Calculated properties

DFT (PBEsol) predicts that the band of the bend of OH bonded to Hf (one mode per cell) at the reacting site before the step OH* + MeSO3H → O3SMe* + H2O on hydroxylated monoclinic HfO2(-111), with 2.3 terminal OH and 2.3 bridging OH per nm² (1.3 nm² cell) (remark: not checked against measurements) has an out-of-plane IR intensity per cell of 18 km/mol.

LAK on r2SCAN geometries gives an O atom (bonded to 1 In, 1 Ga and 2 Zn at 1.87 to 2.18 Å) in amorphous In-Ga-Zn oxide (In:Ga:Zn = 1:1:2) (defect-free, quenched sample 7) (remark: such values missed their lab check; a learned potential made the glass) a ¹⁷O quadrupolar coupling constant C_Q of -2.93 MHz.

LAK on r2SCAN geometries predicts that an In atom (bonded to 6 O; 3.79 Å from the defect) at two interstitial H from a split H2 (charge 0; as one H on metal and a hydroxyl; the metals nearest to either H are In at 1.9 Å, In at 2.0 Å, In at 2.5 Å, In at 2.6 Å and In at 2.7 Å) in amorphous indium gallium zinc oxide with an atomic ratio of In:Ga:Zn = 10:1:1 (remark: such values missed their lab check, which had only other elements; a learned potential made the glass) has a quadrupole coupling constant C_Q of ¹¹⁵In of 320 MHz.

binary-encounter-Bethe (BEB) theory on G0W0 levels//ωB97X-D3(BJ) gives gaseous Ru(CO)4(NCMe) (name: (acetonitrile)tetracarbonylruthenium) (remark: not checked against measurements) a total electron ionization cross section at 8 eV of 0.179 Å², a total electron ionization cross section at 10 eV of 1.08 Å², a total electron ionization cross section at 12 eV of 2.18 Å², a total electron ionization cross section at 15 eV of 3.75 Å², a total electron ionization cross section at 20 eV of 8.56 Å² and a total electron ionization cross section at 30 eV of 16.2 Å².

HISS gives a phosphorus self-interstitial (P_i) in zinc blende gallium phosphide (net spin 1 μB at charge 0 and 0 μB at charge -1) (remark: this method missed its lab check) an acceptor ionization energy (1-/0) of 1.48 eV and a trap depth Ec − Et (1-/0) of 1.06 eV.

rev-vdW-DF2 gives solid Ti(C12H14NO)2(NMe2)2 (C12H14NO has SMILES CC([O-])=CC(C)=Nc1ccc(C)cc1) (molecular crystal, space group P21/c, 4 formula units per primitive cell, hypothetical packing copied from the Hf analogue) a mean Ti-O bond length of 1.949 Å, a mean Ti-N bond length of 2.116 Å, a shortest intermolecular carbon–hydrogen contact distance of 2.68 Å, a shortest intermolecular d(H···H) of 2.11 Å and a shortest intermolecular d(C···C) of 3.46 Å.

ωB97M-V/SMD//B3LYP-D4 predicts that the second transition state in the aqueous cleavage of the Si-Si bond of SiF3-SiH2F (a cluster model of silicon) by HF (3 further explicit waters, etchant at 1 mol/L, associative path; at this point: Si-Si breaks and H transfer) has a Wiberg bond index (WBI) for the Si-Si bond to the departing group of 0.25, a partial charge on the central Si from IAO population analysis of 1.97 e and a q_IAO(leaving Si) of 0.47 e.

PBEsol on HSE06 geometries gives Pt on Si's site next to S on Si's site in diamond cubic Si (Fd-3m) (charge -1, spin 1/2, about Cs symmetry, nucleus: Si with 4 Si at 2.36 to 2.37 Å, 3.83 Å from the atom with the most spin, mean of 2 alike) (remark: this charge is never the stable one) an atomic spin population (Voronoi partitioning) of 0.038 electrons.

optB88-vdW//rev-vdW-DF2 predicts that CH adsorbed on Ir(211) precovered with 5.5 O per nm² (1.09 nm² cell) (remark: the same calculation in rev-vdW-DF2 missed its lab check on clean surfaces) has a ΔE_form (ref. CH4(g) and H2(g)) of 0.69 eV and a change in E_ads with respect to the pristine surface (positive = less strongly bound) of 0.18 eV.

r2SCAN+rVV10 gives the P21/c monoclinic phase of HfO2 with Al dopants on 12.5% of cation sites and Mo co-dopants on 6.25% (stress-free, one quasi-random Hf26Al4Mo2O64 cell) an Al effective coordination number of 4.9, a mean bond distance of Al to its bonded neighbours of 1.899 Å, a Hf effective coordination number of 6.5, a mean bond distance of Hf to its bonded neighbours of 2.112 Å, a Mo effective coordination number of 5.2 and a mean bond distance of Mo to its bonded neighbours of 1.905 Å.

rev-vdW-DF2//r2SCAN+rVV10 gives the etch step (*O)2SiF2 + HF(g) + NH3(g) → (*O)SiF3 + *OH + NH3(g) (HF breaking the Si-O back bond, with NH3 as the proton's relay; once the site has reacted with 1 HF) on amorphous SiO2 with a surface OH concentration of 4.1 × 10¹⁴ cm⁻² (at a site where one Si atom starts bonded to F at 1.57, F at 1.57, O at 1.61, O at 1.61 Å, 1.45 nm² cell) (remark: r2SCAN+rVV10 missed its lab check on barriers; one patch of a glass that a learned potential made; one site of one small amorphous model; the surface is metastable, as it has a lower form) an Ea from the adsorbed state of 0.76 eV, a TS energy relative to separated reactants of -0.84 eV and a reverse activation barrier relative to an intermediate of 0.26 eV.

ωB97M-V//ωB97X-D3(BJ) gives electron attachment to an isolated MgCl(NiPr2) molecule with dissociation into neutral MgCl and the NiPr2⁻ anion (remark: not checked against measurements) a 0 K thermochemical threshold energy of 2.39 eV.

r2SCAN meta-GGA predicts that interstitial bromine (Br_i) in nickel monosilicide (NiSi) (Pnma, orthorhombic) (most stable site, Br takes a site of Si and pushes that atom out, Br next to 6 Ni and 3 Si, one Si atom moved from its own site to a site of Ni, host Ni displaced off the lattice sites, Br taken from HBr with release of H2) (remark: not checked against measurements; the small cell strains the interstitial, raising its energy) has a solution energy E_sol excluding zero-point energy of 6.03 eV and an E_sol (with ZPE) of 6.03 eV.

r2SCAN on HSE06 geometries gives the yttrium-vacancy pair (YZr–VO) in ordered Hf0.5Zr0.5O2 (Pc, monoclinic) (polar orthorhombic phase, Hf and Zr in alternate (001) planes, charge 0, spin 1/2, on the O site with 1 Hf and 2 Zr at a mean 2.11 Å, about C1 symmetry, nucleus: Hf with 7 O at 2.04 to 2.27 Å, 3.52 Å from the atom with the most spin) an atomic spin population (Voronoi partitioning) of 0.006 electrons.

HISS gives one extra water molecule, undissociated or as two hydroxyl groups, in amorphous In-Ga oxide with In:Ga = 1:5 (mean over sites beside voids) (remark: a learned potential made the glass; not checked against measurements, and a related check on crystals missed) an E(2 OH) − E(intact molecule) of -0.38 eV.

HSE06//r2SCAN+rVV10 predicts that the reaction NH2(surface) + HCl(g) → Cl(surface) + NH3(g) on GaN(0001) surface with 3/4 ML NH2 and 1/4 ML NH3 atop Ga, after substitution of Cl for 1.0 NH2 per nm² (1.05 nm² cell) (remark: not checked against measurements; the polar slab has an unscreened field) has a mean ΔE_rxn from zero up to this coverage of -1.32 eV.